First-principles data

Calculations on B4N3P in Cm, no. 8 (+1.5% (001) biaxial strain) with r²SCAN yield a directional harmonic mean hole mass ⟨1/mh*⟩⁻¹ of 0.360 m_e, a strain energy of 6.403 meV atom⁻¹ and an average of the two in-plane principal stresses (tension taken as positive) of 9.543 GPa.
With GGA-PBEsol, we obtain for TaAlSr2O6 in P4/mmm, no. 123 (-1% (001) biaxial strain) (remark: doubtful) a directional harmonic mean hole mass ⟨1/mh*⟩⁻¹ of 1.196 m_e.
With LDA, we obtain for GeC5 in P3m1, no. 156 (+2.4% (0001) biaxial strain) a directional harmonic mean hole mass ⟨1/mh*⟩⁻¹ of 0.447 m_e, a strain energy of 19.47 meV atom⁻¹ and an average of the two in-plane principal stresses (tension taken as positive) of 16.75 GPa.
Calculations on Al5GaAs6 in P3m1, no. 156 with LDA yield a directional harmonic mean hole mass ⟨1/mh*⟩⁻¹ of 0.222 m_e.
Calculations on Sc2TaNbO8 in C2 with GGA-PBEsol (remark: doubtful) yield a directional harmonic mean hole mass ⟨1/mh*⟩⁻¹ of 2.191 m_e.
With GGA-PBE, we obtain for ordered Zn0.5Cd0.5Sc2Se4 in C2, no. 5 (remark: doubtful) a directional harmonic mean hole mass ⟨1/mh*⟩⁻¹ of 2.689 m_e.
Calculations on WMgSr2O6 in P4/mcc, no. 124 with GGA-PBEsol (remark: doubtful) yield a directional harmonic mean hole mass ⟨1/mh*⟩⁻¹ of 1.363 m_e.
With rev-vdW-DF2, we obtain for hexagonal BN (remark: doubtful) a directional harmonic mean hole mass ⟨1/mh*⟩⁻¹ of 0.970 m_e.
Calculations on Pt2BaSe3 in P41212, no. 92 (same cell size and shape as BaPt2S3) with GGA-PBE (remark: doubtful) yield a directional harmonic mean hole mass ⟨1/mh*⟩⁻¹ of 2.031 m_e.
Calculations on GaSc2YN4 in P4/mmm, no. 123 (+1.5% (001) biaxial strain) with GGA-PBE yield a directional harmonic mean hole mass ⟨1/mh*⟩⁻¹ of 0.356 m_e, a strain energy of 4.719 meV atom⁻¹ and an average of the two in-plane principal stresses (tension taken as positive) of 4.121 GPa.
With r2SCAN+rVV10, we obtain for Pb2Bi2Se5 in P-3m1 a directional harmonic mean hole mass ⟨1/mh*⟩⁻¹ of 0.204 m_e.
Calculations on CoVSi in F-43m, no. 216 (-3% (001) biaxial strain) with GGA-PBE yield a directional harmonic mean hole mass ⟨1/mh*⟩⁻¹ of 0.640 m_e, a strain energy of 27.24 meV atom⁻¹ and an average of the two in-plane principal stresses (tension taken as positive) of -11.26 GPa.
With LDA, we obtain for SnHfO4 in P-4m2, no. 115 (under 3 GPa pressure) a directional harmonic mean hole mass ⟨1/mh*⟩⁻¹ of 1.605 m_e.
With GGA-PBE, we obtain for Pb2GeSe3 in P-3m1, no. 164 (remark: doubtful: the gap is so narrow that the bands may be inverted) a directional harmonic mean hole mass ⟨1/mh*⟩⁻¹ of 0.100 m_e.
Calculations on Na2TaNbO6 in P4/m (+2% biaxial strain in the (001) plane) with GGA-PBE (remark: doubtful) yield a directional harmonic mean hole mass ⟨1/mh*⟩⁻¹ of 1.694 m_e.
Calculations on Sb2WO6 in Aea2 (-1% biaxial strain in the (010) plane) with r²SCAN (remark: doubtful) yield a directional harmonic mean hole mass ⟨1/mh*⟩⁻¹ of 1.764 m_e.